DFT results

compound	method	remark	σ[E(OH + 2 adjacent trapped e⁻) − E(hydride)] across sites for q = -1 [eV]
interstitial H in amorphous Ga-Sn-Zn oxide (Ga:Sn:Zn = 1:2:4)	HSE06 (relaxed in HSE06)	a learned potential made the glass; not checked against measurements	0.43